1. hafnon (HfSiO4), complex formed by a P-for-Si substitution and a Ti-for-Hf substitution, charge -1, spin 1, about Cs symmetry, nucleus: Ti with 7 O at 2.13 to 2.46 Å, part of the defect and with the most spin: DFT-HSE06 (remark: transition-metal guests' couplings missed their lab check; much of the isotropic part may be the PAW potential's error; the orbital term is left out, and may be large) isotropic part of the ⁴⁷Ti hyperfine tensor 44.9 MHz
2. B-Ta2O5 (C2/c), Zr on Ta's site: DFT-HSE06 (remark: less sure for a partly filled d or f shell; the host's gap is unsure) (+/-) transition level above the valence band 0.94 eV, (+/-) transition level below the conduction band 3.81 eV
3. amorphous mixed oxide of indium, gallium and zinc in the atomic proportions 4:1:1, O atom (bonded to 2 In and 1 Ga; 3.11 Å from the defect) at an O vacancy (charge +2; the missing O was bonded to 2 In, 1 Ga and 1 Zn; nearest metals Zn at 2.2 Å, Ga at 2.3 Å, In at 2.5 Å, In at 2.5 Å and Ga at 3.2 Å): DFT-r2SCAN (remark: not checked against measurements; a learned potential made the glass; includes a lasting rearrangement of the glass; without the cell's charged background, about 0.2 eV higher per unit of positive charge; with the core hole its sign may differ) initial-state ΔBE(O 1s) vs. the O mean in the defect-free film 0.21 eV, initial-state contribution to the O 1s binding energy shift, referenced to the same atom with no defect present 0.10 eV
4. V_As+N near the interface of Al2O3 and Ga-terminated GaAs(001), 1.7 Å into the GaAs from interface 1, its upper cation-terminated (001) face against Al2O3: DFT-HSE06 (remark: one site in one model; the defect moves or rebonds away from this site; includes a wider rearrangement of the stack; a lower state of another sort isn't counted; not checked against measurements) N BE w.r.t. isolated atom (Fermi level at GaAs VB maximum, positive = bound) 4.93 eV, BE w.r.t. free N atom (positive = bound, midgap E_F in GaAs) 5.55 eV
5. an NbOI2-type monolayer of NbOF2, in a form with the cell's two metals shifted opposite ways, on the polar form's lattice: DFT-r2SCAN (remark: not checked against measurements) energy change on going from the polar form to this one -5.88 meV per 8-atom cell
6. ferroelectric Pca2_1 HfO2(111) film sandwiched between Ru(0001) electrodes under short-circuit conditions, 6 cation planes thick, hcp Ru strained to fit the film, abrupt single-domain model, polarization counted from cubic fluorite, with 1/2 O added and 1/2 H added for each outermost cation at its top interface, polarized away from the top interface: RPBE on r²SCAN+rVV10 geometries (remark: not checked against measurements; includes any change in the interface's reconstruction) interface hydroxylation energy per OH relative to the stoichiometric interface, from O2 and H2 at 0 K, uncorrected -2.14 eV per OH added
7. H-covered InN(0001) surface, reaction AlCH3(g) + H* → AlH(CH3)* (insertion in a surface bond) at a surface In atom, 3/4 ML H, 1.30 nm² supercell: r²SCAN+rVV10 (remark: a carrier lies partly on the slab's underside) transition-state Bader charge of the reacting In atom 0.89 e, transition-state Bader charge of the reacting H atom -0.70 e, transition-state Bader charge of the reacting Al atom 2.25 e
8. F diffusion toward the bulk at the Al-terminated NiAl(100) surface, F coverage 1.5 atoms/nm², from the most stable surface site to the most stable subsurface site up to 2.15 Å deep: BEEF-vdW on rescaled rev-vdW-DF2 geometries (remark: not checked against measurements) overall energy barrier without zero-point correction 4.66 eV
9. cubic BN, B-on-N antisite, charge -1, spin 1/2, about C3v symmetry, nucleus: B with 3 N at 1.55 Å and 1 B at 1.73 Å, 1.73 Å from the atom with the most spin: DFT-HSE06 (remark: in a test radical the isotropic part was over 25% off the all-electron value) principal ¹¹B hyperfine coupling constant of smallest magnitude 146 MHz, middle ¹¹B hyperfine tensor eigenvalue (ordered by magnitude) 146 MHz, principal ¹¹B hyperfine coupling constant with the largest absolute value 235 MHz, part of the ¹¹B hyperfine constant a_iso due to core-electron spin polarization -32.9 MHz
10. glassy TiO2, reaction Ti-O + CH3OH → Ti-OCH3 + H-O of one molecule with one Ti-O bond, bond with min. E_TS among those tested: rev-vdW-DF2 on r²SCAN+rVV10 geometries (remark: barely checked against measurements; a learned potential made the glass; probably about 0.2 eV too low, to judge by coupled cluster on molecules; the search is unsure in glasses with a metal; the molecule may have easier ways to react; the attacked bond doesn't fully break) barrier to reaction from the molecule's energetically most favourable state beside the bond 0.19 eV
11. H-terminated 2×1 surface of 3C-SiC(001), reaction H* + H* → H2(g) (recombinative desorption) at the two atoms of one dimer (Si-H and Si-H), surface cell area 1.52 nm²: HSE06-D3(BJ)//r²SCAN+rVV10 (remark: not checked against measurements; other bonds change too) ΔE_rxn (separated products) 3.28 eV, reaction energy to the adsorbed products, before desorption 3.13 eV, desorption energy of the gaseous product 0.15 eV
12. bare Pt(111) surface, ordered monolayer of the carboxylic acid C11H5F17O2 (R-COOH → RCOO* + ½ H2, R = 1H,1H,2H,2H-perfluorodecyl), surface density 2.5 molecules per nm², 1 in each cell: optB88-vdW on rev-vdW-DF2 geometries (remark: not checked against measurements) SAM formation energy per molecule vs the unfunctionalized surface and gas-phase precursor (negative if exothermic) -1.33 eV